Computed values

At the r2SCAN level, an O atom (bonded to 3 In; 3.66 Å from the defect) at an O vacancy holding one H (charge +1; as H on metal; the missing O was bonded to 2 In and 1 Ga; nearest metals Ga at 1.9 Å, In at 2.1 Å, In at 2.7 Å, In at 3.5 Å and In at 3.6 Å) in amorphous InGaZnO4 (remark: such values missed their lab check; a learned potential made the glass) shows an electric quadrupole coupling constant C_Q of the O-17 nucleus of 4.59 MHz and an EFG tensor asymmetry of 0.54.